Computed values

| Formula | Theory | Remark | Calculated electronic gap counting tail states [eV] |
|---|---|---|---|
| amorphous lanthanum silicon yttrium oxide (La₀.₄₈Si₀.₄₇Y₀.₀₅O₁.₇₃₅) | hybrid DFT (HSE06) | a learned potential made the glass | 5.67 |
| amorphous Si77Ta23 oxide | DFT (r2SCAN) | a learned potential made the glass | 4.26 |
| amorphous Si oxynitride with 31% N | hybrid DFT (HSE06) | a learned potential made the glass | 5.05 |
| amorphous tantalum aluminum magnesium silicon oxide (Ta₀.₃₄Al₀.₃Mg₀.₁₉Si₀.₁₇O₁.₈₃) | DFT (r2SCAN) | a learned potential made the glass | 3.91 |
| amorphous silicon strontium yttrium oxide (Si₀.₅₂Sr₀.₃Y₀.₁₈O₁.₆₁) | hybrid DFT (HSE06) | a learned potential made the glass | 5.60 |
| amorphous silicon lanthanum aluminum oxide (Si₀.₄₄La₀.₃₆Al₀.₂O₁.₇₂) | hybrid DFT (HSE06) | a learned potential made the glass | 5.73 |
| amorphous AlSiON (23.5 at.% Al, 15 at.% Si, 53.4 at.% O and 8 at.% N) | hybrid DFT (HSE06) | a learned potential made the glass | 4.75 |
| amorphous magnesium silicon strontium oxide (Mg₀.₅Si₀.₃₆Sr₀.₁₄O₁.₃₆) | DFT (r2SCAN) | a learned potential made the glass | 4.33 |
| amorphous aluminum magnesium silicon oxide (Al₀.₄₅Mg₀.₃₆Si₀.₁₉O₁.₄₁₅) | DFT (r2SCAN) | a learned potential made the glass | 3.91 |
| amorphous AlSiLaON (17.4 at.% Al, 16.2 at.% Si, 6.9 at.% La, 40.4 at.% O and 19 at.% N) | hybrid DFT (HSE06) | a learned potential made the glass | 4.36 |
| amorphous silicon aluminum oxide (Si₀.₆₈Al₀.₃₂O₁.₈₄) | hybrid DFT (HSE06) | a learned potential made the glass | 5.87 |